Calculated properties

compound & symmetry & system & theory & remark & result \\
\hline
cubic CaYAuSn & F$\bar{4}$3m & - & r2SCAN+SOC & - & near-Fermi-level density of states (DOS, window half-width ≈ 0.4 eV) 0.349 states/eV per atom \\
Co3 Ir3 Mo1 W1 & P-6m2 & Fe on the Co site (FeCo), 1/9 substitution & r²SCAN & - & near-Fermi-level density of states (DOS, window half-width ≈ 0.4 eV) 0.650 states/eV per atom; electron spin polarization in an energy window around E$_F$ -16.08 %; total spin magnetic moment of the cell 11.22 μB; maximum local spin moment 2.416 μB \\
Mg2Pb3Se3TeS & Imm2 & - & PET-OMat-S (machine-learned potential) & doubtful: the cell and its end members may not have kept one structure & mixing energy relative to Mg$_2$Pb$_3$Se$_3$Te$_2$ and Mg$_2$Pb$_3$Se$_3$S$_2$ in the Imm2 structure 8.437 meV per atom \\
Cs2Rb2OBr2 & I4/mmm & neutral Cu interstitial, 35-atom cell, from the pure elements & r2SCAN+D3(BJ)-ATM & doubtful: it includes the strain energy of another functional's geometry & ΔE$_f$ 2.60 eV \\
cubic TaIrCo$_4$ & F$\bar{4}$3m & - & HISS & doubtful: the run may have ended in a false, metastable or unconverged electronic or spin state & near-Fermi-level density of states (DOS, window half-width ≈ 0.4 eV) 0.477 states/eV per atom; electron spin polarization in an energy window around E$_F$ -32.06 % \\
monoclinic ordered Ta$_{0.125}$Nb$_{0.875}$As$_{0.125}$P$_{0.875}$ & P2 & neutral V$_{\mathrm{Nb}}$ defect (site 5 of 5), 32-atom cell & r²SCAN & - & mean outward displacement of first-shell atoms from the defect site 0.001 Å; greatest distance moved by any host atom 0.051 Å \\
tetragonal Co$_5$Ni$_4$ & I4/mmm & - & GGA-PBEsol & - & lattice parameter a 7.340 Å; c lattice constant 3.467 Å \\
Ni$_3$In$_2$Se$_2$ shandite & - & Pt$_{\mathrm{Ni}}$ defect, 1 in 12 & GGA-PBEsol & - & substitution energy -0.11 eV \\